Calculated properties

the gas-phase reaction ScCl2(OH) → ScCl2 + OH by PBE0-D3(BJ) => Sc-O distance to the leaving ligand in the reactant 1.825 Å, total Wiberg-Mayer bond order to the leaving ligand 1.05, relaxed force constant of the bond that breaks 413 N/m, Bader charge on the leaving ligand in the reactant -0.65 e, electronic dissociation energy to unrelaxed fragments 532 kJ/mol
the gas-phase reaction Sc(OSiMe3)3 → Sc(OSiMe3)2 + OSiMe3 by PBE0-D3(BJ) => Sc-O distance to the leaving ligand in the reactant 1.889 Å, total Wiberg-Mayer bond order to the leaving ligand 0.85, relaxed force constant of the bond that breaks 320 N/m, Bader charge on the leaving ligand in the reactant -0.71 e, electronic dissociation energy to unrelaxed fragments 549 kJ/mol
gas-phase reaction ScCp2(OH) → ScCp2 + OH by PBE0-D3(BJ) => Sc-O distance to the leaving ligand in the reactant 1.914 Å, total Wiberg-Mayer bond order to the leaving ligand 0.91, relaxed force constant of the bond that breaks 253 N/m, Bader charge on the leaving ligand in the reactant -0.70 e, electronic dissociation energy to unrelaxed fragments 505 kJ/mol
the gas-phase reaction ScCl2(OEt) → ScCl2 + OEt by PBE0-D3(BJ) => Sc-O distance to the leaving ligand in the reactant 1.816 Å, total Wiberg-Mayer bond order to the leaving ligand 1.07, relaxed force constant of the bond that breaks 414 N/m, Bader charge on the leaving ligand in the reactant -0.61 e, electronic dissociation energy to unrelaxed fragments 491 kJ/mol